Computed values

At the PBE level, monoclinic NbVO5(010) surface in Cm (9.2 Å slab) shows an electron affinity χ of 4.99 eV.
According to optB88-vdW, α-quartz GeO2(0001) surface (7.7 Å slab) has an electron affinity χ of 5.93 eV.
At the revPBE level, a sheet of monoclinic Hf2TiSnS8 in P2/m (2-layer) shows an electron affinity χ of 5.75 eV.
At the HSE06@PBE level, chalcopyrite MgSiN2(110) surface (14.7 Å slab) shows an electron affinity χ of 2.18 eV.
At the PBEsol level, the (100) surface of Cd5S4Se in Imm2 (4.2 Å film) shows an electron affinity χ of 3.86 eV.
According to r2SCAN, a sheet of WMoS2Se2 in Pm (2 layers) (remark: doubtful) has an electron affinity χ of 4.99 eV.
In experiments on Al2O3 (phase not stated), the electron affinity is 1.92 eV. At the PBEsol level, the (001) surface of θ-Al2O3 in C2/m (5.5 Å film) shows an electron affinity χ of 3.56 eV.
Measurements on SnSe2 (P-3m1) find an electron affinity of 5.18 eV (n-type). At the PBE+D3 level, a sheet of 1T-SnSe2 in P-3m1 (3 layers) shows an electron affinity χ of 5.26 eV.
At the PBEsol level, cubic TlAs(110) surface in F-43m (6.7 Å slab) shows an electron affinity χ of 4.40 eV.
According to PBE0@PBE, trigonal MgZnSe2(11-20) surface in P3m1 (10.4 Å slab) has an electron affinity χ of 3.02 eV.
At the PBE level, trigonal CdZnTe2(11-20) surface in P3m1 (6.6 Å slab) shows an electron affinity χ of 3.43 eV.
Experiment gives AlN (wurtzite, P63mc) an electron affinity of 1.9 eV (298 K). According to HSE06@PBE, 2H-AlN(10-10) surface (8.1 Å slab) has an electron affinity χ of 2.77 eV.